Calculated properties

When the band of the Si-H stretch of SiH bonded to three Si (one mode per cell) at the reacting site before the step Si-H* + Hf(NEtMe)4 → Si-NEtMe* + HfH(NEtMe)3 on 2×1-reconstructed (100) face of silicon with one hydrogen atom chemisorbed on every dimer atom (1.2 nm² per periodic cell) is calculated with rev-vdW-DF2 (remark: not checked against measurements), the absolute IR intensity A per cell (E-field perpendicular to the surface) is 17 km/mol.